Calculated properties

We ran r2SCAN+U shifted to the HSE06 gap on NiHfF₆ (R3̄) and found that its ordinary index n_o at 589 nm (E ⊥ c) is 1.50 and its refractive index along the c axis at 589 nm is 1.51. When Mg₃Cu (Pnma) is calculated with r²SCAN, the mean Bader charge on magnesium atoms is 1.32 e and the mean Bader charge on copper atoms is -3.95 e.